AlN, nearest-neighbor Mg_{Al}–Ti_{Al} pair, charge +1, spin 1/2, about Cs symmetry, nucleus: N with 3 Al at 1.91 Å and 1 Mg at 2.21 Å, with the most spin | DD-PBE0 on HSE06 geometries | isotropic hyperfine parameter A_iso of ¹⁴N: 16.0 MHz | nitrogen-14 anisotropic hyperfine parameter (A∥ − a)/2: 30.9 MHz | e²Qq/h (¹⁴N): 5.21 MHz | Voronoi spin population of the atom: 0.652 electrons
MgO, nearest-neighbor Al_{Mg}–N_{O} pair, charge +1, spin 1/2, about C2v symmetry, nucleus: N with 1 Al at 1.98 Å and 5 Mg at 2.15 to 2.24 Å, part of the defect and with the most spin | DD-PBE0 on HSE06 geometries | isotropic hyperfine parameter A_iso of ¹⁴N: 14.6 MHz | nitrogen-14 anisotropic hyperfine parameter (A∥ − a)/2: 36.5 MHz | e²Qq/h (¹⁴N): 6.64 MHz | Voronoi spin population of the atom: 0.799 electrons
wurtzite GaN [P63mc], Al on Ga's site next to Ca on Ga's site, charge +1, spin 1, about C1 symmetry, nucleus: N with 3 Ga at 1.96 to 1.98 Å and 1 Ca at 2.26 Å, 3.84 Å from the atom with the most spin | DD-PBE0 on HSE06 geometries | isotropic hyperfine parameter A_iso of ¹⁴N: 11.7 MHz | nitrogen-14 anisotropic hyperfine parameter (A∥ − a)/2: 16.4 MHz | e²Qq/h (¹⁴N): 3.45 MHz | Voronoi spin population of the atom: 0.689 electrons
c-BN, Co_{B}, charge +1, spin 1/2, about Cs symmetry, nucleus: N with 3 B at 1.52 to 1.56 Å and 1 Co at 1.74 Å, 1.74 Å from the atom with the most spin | r²SCAN on HSE06 geometries (remark: in a test radical the isotropic part was over 25% off the all-electron value) | isotropic hyperfine parameter A_iso of ¹⁴N: 11.9 MHz | nitrogen-14 anisotropic hyperfine parameter (A∥ − a)/2: 8.68 MHz
β-Si3N4, Rh_{Si}, charge 0, spin 1/2, about Cs symmetry, nucleus: N with 3 Si at 1.72 Å, 4.41 Å from the atom with the most spin | DD-PBE0 on HSE06 geometries | isotropic hyperfine parameter A_iso of ¹⁴N: 3.99 MHz | nitrogen-14 anisotropic hyperfine parameter (A∥ − a)/2: 0.96 MHz | e²Qq/h (¹⁴N): -2.20 MHz | Voronoi spin population of the atom: 0.017 electrons
rutile GeO2 [P42/mnm], nearest-neighbor N_{O}–N_{O} pair, charge 0, spin 1, about C2h symmetry, nucleus: N with 3 Ge at 1.91 to 1.94 Å, part of the defect and with the most spin, mean of 2 alike | r²SCAN on HSE06 geometries (remark: in a test radical the isotropic part was over 25% off the all-electron value) | isotropic hyperfine parameter A_iso of ¹⁴N: 30.1 MHz | nitrogen-14 anisotropic hyperfine parameter (A∥ − a)/2: 21.0 MHz
alpha-Al2O3 [R-3c], nearest-neighbor Cl_{O}–N_{O} pair, charge +1, spin 1/2, about C1 symmetry, nucleus: N with 4 Al at 1.91 to 2.02 Å, part of the defect and with the most spin | HSE06 | isotropic hyperfine parameter A_iso of ¹⁴N: 22.4 MHz | nitrogen-14 anisotropic hyperfine parameter (A∥ − a)/2: 38.7 MHz | e²Qq/h (¹⁴N): 5.75 MHz | EFG asymmetry (Vxx − Vyy)/Vzz: 0.06 | Voronoi spin population of the atom: 0.814 electrons | s-projected spin magnetization within the atom's PAW sphere: 0.019 electrons
Si2N2O [Cmc21], Mn on Si's site, charge -2, spin 5/2, about C1 symmetry, nucleus: N with 2 Si at 1.64 Å and 1 Mn at 2.02 Å, 2.02 Å from the atom with the most spin | DD-PBE0 on HSE06 geometries | isotropic hyperfine parameter A_iso of ¹⁴N: 1.30 MHz | nitrogen-14 anisotropic hyperfine parameter (A∥ − a)/2: 0.43 MHz | e²Qq/h (¹⁴N): 1.33 MHz | Voronoi spin population of the atom: 0.067 electrons